1. bixbyite diindium trioxide (Ia3̄), substitutional Ga on the In site, S6-symmetric In site, neutral: r2SCAN displacement of Ga from the lattice site 0.00 Å
2. bare W(110), full inhibitor layer of acetone (bound by acetone → C3H5O* + ½ H2), 1.48 nm² cell, 4.7 molecules per nm²: optB88-vdW//r2SCAN+rVV10 (remark: r2SCAN+rVV10 missed its lab check on layers' densities and losses) mean reaction energy per molecule -1.48 eV, reaction energy of putting back the most weakly held molecule -0.90 eV
3. t-phase ZrO₂ (P42/nmc) with 6.25% Pb (cation-site basis) and 3.12% compensating O vacancies (O-site basis), stress-free, one quasi-random Zr30Pb2O62 cell: r2SCAN (remark: the same calculation in r2SCAN+rVV10 missed its lab check) energy relative to the polar Pca21 phase 15.2 meV per formula unit
4. amorphous SiO2 with 4.1 OH per nm², etch step (*O)3SiF + HF(g) + iPrOH(g) → (*O)2SiF2 + *OH + CH3(CH(CH3)(OH))(g) (HF breaking the Si-O back bond, with iPrOH as the proton's relay), at the Si that starts bonded to F at 1.58, O at 1.60, O at 1.61 and O at 1.63 Å, whose 1.61 Å bond breaks, 1.45 nm² cell: r2SCAN+rVV10 (remark: one patch of a glass that a learned potential made; one site of one small amorphous model; the reference surface relaxed to a lower form; the surface is metastable, as it has a lower form) highest occupied level of the slab (before the step, relative to vacuum) -8.31 eV, lowest unoccupied level of the slab (before the step, relative to vacuum) -2.09 eV, highest occupied level of the slab (after the step, with any gaseous product gone, relative to vacuum) -8.11 eV, lowest unoccupied level of the slab (after the step, with any gaseous product gone, relative to vacuum) -1.93 eV
5. wurtzite GaN co-doped with Mg (25% of cation sites) and Sn (25% of cation sites), stress-free, one quasi-random Ga24Mg12Sn12N48 cell: r2SCAN (remark: the same calculation in HSE06 missed its lab check) calculated band gap (counting any defect levels) 0.86 eV
6. Ir (Fm-3m), I trapped at a vacancy, vacancies in equilibrium, under 1 bar of I2, if no compound forms: PBEsol on rescaled r2SCAN geometries (remark: not checked against measurements) log10 of the solubility in I atoms per host atom (100 °C) -60.9, log10 of the solubility in I atoms per host atom (400 °C) -35.7, log10 of the solubility in I atoms per host atom (800 °C) -24.0
7. the gas-phase dissociation BF3(OH2)⁻ (in loosely held pieces) → BF3⁻ + H2O: ωB97M-V//ωB97X-D3(BJ) (remark: not checked against measurements) dissociation energy at 0 K 0.97 eV
8. zinc-blende ZnSe, substitutional W on the Zn site: DD-RSH-CAM distance from the W atom to its nearest neighbour, Se (charge +2) 2.43 Å, displacement of the W atom from the lattice site (charge +2) 0.05 Å, distance from the W atom to its nearest neighbour, Se (charge +1) 2.48 Å, displacement of the W atom from the lattice site (charge +1) 0.12 Å, distance from the W atom to its nearest neighbour, Se (charge 0) 2.51 Å, displacement of the W atom from the lattice site (charge 0) 0.04 Å